DFT results

In5PAs4(100) surface (I-4), film 19.1 angstroms in thickness
functional: PBEsol
average nearest-neighbor distance: 2.598 Å
film thickness (nucleus to nucleus): 18.20 Å
shortest nearest-neighbor distance: 2.521 Å

Cu2Zn (I4/mmm), (100) surface, 5.3 Å film
functional: PBEsol
average nearest-neighbor distance: 2.446 Å
film thickness (nucleus to nucleus): 3.884 Å
shortest nearest-neighbor distance: 2.399 Å

Ga2Al3P2As3(100) surface (Imm2), film 4.0 angstroms in thickness
functional: PBEsol
average nearest-neighbor distance: 2.349 Å
film thickness (nucleus to nucleus): 3.644 Å
shortest nearest-neighbor distance: 2.281 Å

L12 Ni3Fe (Pm-3m), (111) surface, 8.0 Å film
functional: LDA
average nearest-neighbor distance: 2.388 Å
film thickness (nucleus to nucleus): 5.920 Å
shortest nearest-neighbor distance: 2.365 Å